First-principles data

MnFe4Ni5 in P4/m by MEAM (force field) -> bulk modulus K 175 GPa
Ni2Fe2Co3 in Cm by SevenNet-l3i5 (machine-learned potential) -> volume 11.2 Å^3/atom
Y2RhPt5 in Pbam, neutral hydrogen at an interstitial site (H_{i}), simulation box of 32 atoms by HSE06 -> electronic density of states near the Fermi level (within about 0.4 eV) 0.595 states/eV per atom
RbCuCl3(100) slab in I4/mmm, t_film = 10.2 Å by HISS -> IP 7.01 eV